DFT-r2SCAN run on NiZn₄ in No. 87 finished: ε2^inter(0.5 eV) = 68, ε2^inter(0.75 eV) = 56, ε2^inter(1 eV) = 40, ε2^inter(1.25 eV) = 30, ε2^inter(1.5 eV) = 25, ε2^inter(2 eV) = 26
r2SCAN+rVV10 run on RhS₂Br₁₂ in No. 166 finished: mean Bader basin volume V_Bader of Rh = 14.2 Å3, mean Bader basin volume V_Bader of S = 17.2 Å3, mean Bader basin volume V_Bader of Br = 35.1 Å3
DFT-r2SCAN run on CrSbTe in P213 finished: formation energy from the elements = -0.26 eV atom⁻¹
r2SCAN+rVV10 run on Tl2RuCl4F2 in C2/m finished: conduction-band density-of-states effective mass = 9.6 m0, electron effective density of states (Nc) at 300 K = 7.5e+20 cm⁻³, energy offset of the next same-spin conduction band = 0.00 eV, effective mass of holes = 3.3 m0, m*_DOS,h = 6.2 m0, NV (300 K) = 3.9e+20 cm⁻³
DFT-r2SCAN run on Mg₃Cu₂AgIn₃ in No. 189 finished: reflectivity at 450 nm = 82 %, reflectivity at 550 nm = 80 %, reflectivity at 633 nm = 76 %, reflectivity at 650 nm = 75 %
DFT-r2SCAN run on K2Ag2PbF6 in C2/m finished: me* = 1.00 m0
r2SCAN+rVV10 run on Cs₄HTeBr in No. 107 finished: formation energy from the elements = -1.18 eV atom⁻¹
r2SCAN shifted to the HSE06 gap run on Sr₃N₂ in No. 167 finished: computed excess of the optical onset over the energy gap = 0.21 eV, direct absorption edge (α = 10 μm⁻¹) = 2.29 eV, direct contribution to the absorption coefficient at 589 nm = 7.3 per μm, η_max of an ideal 0.5 μm thick solar cell (direct transitions only) = 25.9 %